CaCrSb (space group P4/nmm) was studied in r²SCAN+rVV10, where its ΔH$_{f}$ equals -0.69 eV per atom.
Bi$_{2}$O$_{8}$Pb$_{5}$ (space group #1) was studied in r²SCAN+rVV10, where its ΔH$_{f}$ equals -1.24 eV per atom.
Within r2SCAN meta-GGA, La2IrSi3 (space group P6/mmm) is found to have a ΔH$_{f}$ of -0.99 eV per atom.
Within r2SCAN meta-GGA, Au$_{3}$NaPt$_{2}$ (space group #191) is found to have a ΔH$_{f}$ of -0.07 eV per atom.
Au$_{7}$Cd (space group #187) was studied in r2SCAN meta-GGA, where its ΔH$_{f}$ equals -0.07 eV per atom.
Within optB86b-vdW, Ag3O (space group P-31m) is found to have a ΔH$_{f}$ of -0.10 eV per atom.
Within HSE06 hybrid DFT, BaF$_{6}$Sr$_{2}$ (space group #164) is found to have a ΔH$_{f}$ of -4.05 eV per atom.
In experiments on FeOCl (Pmmn), the formation enthalpy is -97.65 kcal/mol (298 K). Within r²SCAN+U, iron oxychloride (space group #31) is found to have a ΔH$_{f}$ of -1.35 eV per atom.
CCaF$_{2}$O$_{3}$Ra (space group #194) was studied in GGA-PBEsol, where its ΔH$_{f}$ equals -2.89 eV per atom.
Within r2SCAN meta-GGA, Sr2ScRuO6 (space group P21/c) is found to have a ΔH$_{f}$ of -2.77 eV per atom.
BaZnGe (space group P63/mmc) was studied in r2SCAN meta-GGA, where its ΔH$_{f}$ equals -0.60 eV per atom.
Within r2SCAN meta-GGA, CrN$_{2}$Na (space group #122) is found to have a ΔH$_{f}$ of -0.50 eV per atom.